Formula; System; Theory; Remark; Result
pristine TiN(100); "TiI4 adsorbed on a full inhibitor layer of aniline (bound by aniline → C6H6N* + ½ H2; 4.5 per nm²), less one molecule per cell,, surface cell area 1.78 nm²"; transition-state theory on rev-vdW-DF2//r²SCAN+rVV10; "not checked against measurements; its electronic state is in doubt; with estimated vibrations"; log10 of the rate constant of molecular desorption in s⁻¹ (250 °C) 13.0
non-crystalline SiO₂ with 4.1 surface OH groups per square nanometer; "tetrakis(dimethylamido)molybdenum adsorbed on a full inhibitor layer of bis(dimethylamino)dimethylsilane (bound by SiMe2(NMe2)2 + H* → SiC4H12N* + C2H7N; 2.1 per nm²), less one molecule per cell,, surface cell area 1.45 nm²"; transition-state theory on rev-vdW-DF2//r²SCAN+rVV10; "not checked against measurements; one patch of a glass that a learned potential made; the reference layer relaxed to a lower form; the slab has a lower form; with estimated vibrations"; log10 of the rate constant of molecular desorption in s⁻¹ (150 °C) 12.2